Simulation summary

According to HSEsol, orthorhombic ordered Mg0.25Hg0.75S0.25Te0.75 [Amm2, orthorhombic] has a calculated Eg^dir of 0.166 eV. At the HSEsol level, monoclinic W4Se5O3 [Cm, monoclinic] shows a calculated Eg^dir of 1.643 eV. According to hybrid DFT (HSE06), trigonal Li2SnF6 (lithium hexafluorostannate) [P321, trigonal] ((10-10) biaxial strain, ε = +2%) (remark: doubtful: this method may have relaxed the cell to another structure than the given one) has a calculated Eg^dir of 7.895 eV, a direction-averaged hole mass mh (harmonic mean) of 5.592 m_e, a strain energy per atom of -0.001 meV/atom and an average in-plane stress (σxx + σyy)/2 (tensile > 0) of -1.301 GPa. At the DFT (PBEsol) level, cubic TiSnCl6 [Fm-3m, cubic] shows a calculated Eg^dir of 1.461 eV.